Computed values

| Compound | Case | Theory | Shortest bond length Si-Co [Å] | Longest bond length Si-Co [Å] | Bond length Si-Si [Å] | Bond length Si-N (to the adsorbate) [Å] |
|---|---|---|---|---|---|---|
| pristine CoSi₂(111) terminated by a complete Si–Co–Si triple layer | surface Si atom (bonded to 3 Co and Si, and to N of the adsorbate; 0.1 Å above the adsorbate-free surface's top heavy atom) beside intact adsorbed Zr(NEtMe)4, 0.91 nm⁻² coverage | r2SCAN+rVV10 | 2.27 | 2.30 | 2.61 | 1.87 |